Calculated properties

Q: What does MN15 give for ordered K₀.₅Rb₁.₅TeBr₄I₂ [Pm]?
A: The calculated band gap is 3.85 eV.

Task: estimate the HSE06 hybrid DFT result for a (110) film of CaSc4Pd5 (about 9 Å thick (on the ordered crystal's own axes), with Sr for the outermost Ca).
Answer: calculated band gap 0.00 eV

Q: What does DFT-LDA give for the (110) surface of Ca3MgIn4 [P4/mmm] (13.1 Å film)?
A: The calculated band gap is 0.00 eV.

Q: What does r2SCAN meta-GGA give for BaRa₃Te₄ [Pm3̄m]?
A: The calculated band gap is 2.18 eV.

Q: What does r2SCAN meta-GGA give for the (100) surface of Hf₄Se [I4̄2d] (16.5 Å film)?
A: The calculated band gap is 0.00 eV.

Task: estimate the HSE12 result for the (100) surface of PtSnS [Pca2₁] (12.2 Å film).
Answer: calculated band gap 0.65 eV

Q: What does HISS give for the (112̄0) surface of CsRhSe₂ [P3̄m1] (5.8 Å film)?
A: The calculated band gap is 0.28 eV.

Task: estimate the HISS result for the (110) surface of MgRhSb [F-43m] (13.1 Å film).
Answer: calculated band gap 0.00 eV

Task: estimate the HISS result for a (001)-oriented film of RbTiSe₂ (about 8 Å thick (on the ordered crystal's own axes)).
Answer: calculated band gap 2.19 eV

Q: What does HSE12 give for the (112̄0) surface of TlCdCrCl₆ [P312] (6.5 Å film)?
A: The calculated band gap is 3.43 eV.

Q: What does HSE06 hybrid DFT give for ordered Zn₀.₅Hg₀.₅Se₀.₁₂₅S₀.₁₂₅Te₀.₇₅ [Cm]?
A: The calculated band gap is 0.29 eV.

Q: What does DFT (PBEsol) give for the (100) surface of Cs₃AgF₄ [Immm] (10.1 Å film)?
A: The calculated band gap is 1.42 eV.